Calculated properties

Task: estimate the DFT-r2SCAN result for tetragonal La2MnAgN (space group P4/mmm).
Answer: average Bader charge of La 1.40 e, average Bader charge of Mn 0.23 e, average Bader charge of Ag -1.29 e and average Bader charge of N -1.74 e

Task: estimate the DFT-r2SCAN result for orthorhombic Ca2CuHfSe5 (space group Cmc21).
Answer: DOS at the Fermi level 0.34 per eV per atom

Task: estimate the DFT-r2SCAN result for Sc4Ru2Sn5 (space group P2/m).
Answer: ħω_p 4.11 eV, Fermi velocity vF (rms) 5.20 ×10⁵ m/s, resistivity–mean free path product (ρλ) 16.5 ×10⁻¹⁶ Ω m², smallest intraband plasma frequency 2.61 eV, plasma frequency along the direction where it is highest 5.55 eV and product of bulk resistivity and mean free path (ρ0λ) along the optimal axis 10.2 ×10⁻¹⁶ Ω m²

Q: What does r2SCAN+rVV10 give for IrIn6Bi2 (space group Amm2)?
A: The 5d-projected electron count per Ir site in the occupied bands is 8.1, the Ir 5d-band center vs. EF (occupied states) is -2.80 eV, the 5s-projected electron count per In site in the occupied bands is 1.2, the In 5s-band center vs. EF (occupied states) is -5.26 eV, the 5p-projected electron count per In site in the occupied bands is 1.8 and the 6s-projected electron count per Bi site in the occupied bands is 1.7.

Q: What does DFT-r2SCAN give for tetragonal TiW3 (space group P4/mmm)?
A: The Ti 3d PDOS at EF (states/eV/Ti atom) is 0.92 and the W 5d PDOS at EF (states/eV/W atom) is 0.65.

Q: What does DFT-r2SCAN give for Au2Zn (space group Cmcm)?
A: The 5d-projected electron count per Au site in the occupied bands is 9.8, the Au 5d-band center vs. EF (occupied states) is -4.89 eV, the 3d-projected electron count per Zn site in the occupied bands is 10 and the Zn 3d-band center vs. EF (occupied states) is -7.86 eV.

Q: What does DFT-r2SCAN give for monoclinic Bi4MnS7 (space group C2/m)?
A: The average Bader charge of Bi is 1.37 e, the average Bader charge of Mn is 1.29 e and the average Bader charge of S is -0.97 e.

Task: estimate the DFT-r2SCAN result for tetragonal Cu4ZrS4 (space group I-42m).
Answer: nearest-neighbour bond length d(Cu–S) 2.29 Å and nearest-neighbour bond length d(Zr–S) 2.40 Å

Task: estimate the DFT-r2SCAN result for rhombohedral Ca3Rh7Zn2 (space group R-3m).
Answer: Zn-site Vzz -8.07 ×10²¹ V/m², asymmetry parameter η of the Zn EFG tensor 0.00, Zn NQCC (absolute value) 23.8 MHz and highest zero-field quadrupole resonance frequency of the Zn nuclei 7.14 MHz

Task: estimate the DFT-r2SCAN result for triclinic NaEu(SeO4)2 (space group P-1).
Answer: effective valence band density of states (300 K) 7.7e+20 cm^-3, energy separation to the next valence band of the same spin 0.00 eV and energy separation between the spin-up and spin-down valence-band maxima 0.06 eV

Q: What does DFT-r2SCAN give for NbNi4Pd (space group F-43m)?
A: The bulk modulus is 232 GPa.

Task: estimate the DFT-HSE06 result for Na3ErTm2S6 (space group C2/m) (remark: 4f levels left out).
Answer: calculated lowest direct bandgap 3.69 eV

Q: What does DFT-r2SCAN give for trigonal FeRhIr (space group P3m1)?
A: The free-carrier plasma energy without interband screening is 5.59 eV, the lowest of the three principal unscreened plasma energies is 2.96 eV, the plasmonic quality factor −ε1/ε2 at 633 nm is 0.54, the solar energy absorption of an opaque layer is 25 %, the light transmittance τv of a 10 nm layer is 13 % and the bandwidth of hyperbolic dispersion is 0.00 eV.

Q: What does r2SCAN+rVV10 give for monoclinic Ba2GaBiO (space group P21/m)?
A: The bulk modulus is 36 GPa.

Task: estimate the DFT-r2SCAN result for TiNb14Cr (space group Cmmm).
Answer: Ti 3d PDOS at EF (states/eV/Ti atom) 1.21, Nb 4d PDOS at EF (states/eV/Nb atom) 1.01 and Cr 3d PDOS at EF (states/eV/Cr atom) 0.79

Task: estimate the DFT-r2SCAN result for orthorhombic GaAl14Si (space group Amm2).
Answer: Ga-site Vzz 2.31 ×10²¹ V/m², asymmetry parameter η of the Ga EFG tensor 0.04, Ga NQCC (absolute value) 9.56 MHz, highest zero-field quadrupole resonance frequency of the Ga nuclei 4.78 MHz, Si-site Vzz 0.83 ×10²¹ V/m² and asymmetry parameter η of the Si EFG tensor 0.12

Q: What does DFT-r2SCAN give for trigonal MoAlGe (space group P3212) (remark: metallic, and in good metals electrons carry most of the heat)?
A: The B/G is 1.45, the longitudinal elastic wave velocity (vl) is 6.82 km s⁻¹, the transverse sound velocity is 4.09 km s⁻¹, the Debye-averaged speed of sound is 4.53 km s⁻¹, the TD is 547 K and the κL,min is 1.4 W/mK.

Task: estimate the DFT-r2SCAN result for Ti2Ta2In (space group I4/mmm).
Answer: elastic shear modulus 68.8 GPa, Young's modulus E 177 GPa, Poisson's ratio σ 0.28, density 10.4 g/cm^3, bulk modulus 137 GPa and universal elastic anisotropy index 0.51

Task: estimate the DFT-r2SCAN result for monoclinic Ag3Zn3Ga2 (space group C2/m).
Answer: average atomic basin volume of silver from Bader analysis 18.2 Å³, average atomic basin volume of zinc from Bader analysis 13.7 Å³ and average atomic basin volume of gallium from Bader analysis 16.7 Å³

Q: What does r2SCAN+rVV10 give for triclinic AgP15 (space group P-1)?
A: The valence band DOS mass is 1.9 m_0, the effective valence band density of states (300 K) is 6.5e+19 cm^-3 and the energy spacing of the two uppermost valence bands is 0.21 eV.

Q: What does r2SCAN+U give for SrZnNi(PO4)2 (space group P-1)?
A: The energy above the hull (EAH) is 3 meV/atom and the density is 4.35 g/cm^3.

Q: What does r2SCAN+rVV10 give for monoclinic Sr3USc2As6 (space group C2/m)?
A: The average atomic basin volume of strontium from Bader analysis is 19.3 Å³, the average atomic basin volume of uranium from Bader analysis is 20.1 Å³, the average atomic basin volume of scandium from Bader analysis is 11.7 Å³ and the average atomic basin volume of arsenic from Bader analysis is 34.2 Å³.

Q: What does r2SCAN+rVV10 give for tetragonal BaMgAgBi2 (space group I-4m2)?
A: The 5p-projected electron count per Ba site in the occupied bands is 6.0, the Ba 5p-band center vs. EF (occupied states) is -14.06 eV, the 4d-projected electron count per Ag site in the occupied bands is 9.9, the Ag 4d-band center vs. EF (occupied states) is -4.66 eV, the 6s-projected electron count per Bi site in the occupied bands is 1.9 and the Bi 6s-band center vs. EF (occupied states) is -10.83 eV.

Task: estimate the DFT-r2SCAN result for tetragonal V5MoFe4 (space group P4/mmm).
Answer: ħω_p 4.23 eV, Fermi velocity vF (rms) 3.58 ×10⁵ m/s, resistivity–mean free path product (ρλ) 10.6 ×10⁻¹⁶ Ω m², smallest intraband plasma frequency 3.22 eV, plasma frequency along the direction where it is highest 4.65 eV and product of bulk resistivity and mean free path (ρ0λ) along the optimal axis 8.95 ×10⁻¹⁶ Ω m²

Task: estimate the DFT-r2SCAN result for U3TiGe5 (space group P63/mcm).
Answer: spontaneous magnetization 0.14 T and spin polarization at the Fermi level 30 %

Task: estimate the DFT-r2SCAN result for cubic Nb6VPt (space group Pm-3).
Answer: ħω_p 3.69 eV, Fermi velocity vF (rms) 3.06 ×10⁵ m/s, resistivity–mean free path product (ρλ) 11.9 ×10⁻¹⁶ Ω m² and degree of transport spin polarisation 20 %

Task: estimate the r2SCAN + spin-orbit coupling result for K2Ge(IO3)6 (space group R-3).
Answer: energy separation of the spin-split valence bands 0.00 meV, α (VB spin splitting) 0.00 eV Å, conduction-band spin splitting Δc 0.00 meV and conduction-band spin-splitting coefficient α 0.00 eV Å

Task: estimate the GW (G₀W₀@r2SCAN) result for tetragonal NdOBr (space group P4/nmm) (remark: 4f levels left out).
Answer: calculated bandgap energy 6.74 eV

Q: What does DFT-r2SCAN give for tetragonal Mn(BH4)2 (space group P-4n2)?
A: The 11 component of the elastic stiffness tensor in Voigt notation is 36.5 GPa, the 12 component of the elastic stiffness tensor in Voigt notation is 28.5 GPa, the 13 component of the elastic stiffness tensor in Voigt notation is 26.4 GPa, the 33 component of the elastic stiffness tensor in Voigt notation is 47.5 GPa, the 44 component of the elastic stiffness tensor in Voigt notation is 11.1 GPa and the 66 component of the elastic stiffness tensor in Voigt notation is 22.1 GPa.

Task: estimate the DFT-r2SCAN result for monoclinic Sr3Mg2Cu4 (space group C2/m).
Answer: average atomic basin volume of strontium from Bader analysis 22.6 Å³, average atomic basin volume of magnesium from Bader analysis 13.8 Å³ and average atomic basin volume of copper from Bader analysis 31.9 Å³

Q: What does DFT-r2SCAN give for BaZnGa (space group P-6m2)?
A: The DOS at the Fermi level is 0.71 per eV per atom.

Task: estimate the DFT-r2SCAN result for rhombohedral Sr3Gd4O9 (space group R3).
Answer: conduction-band effective mass parallel to the ab plane 0.67 m_0 and conduction-band effective mass along c 0.63 m_0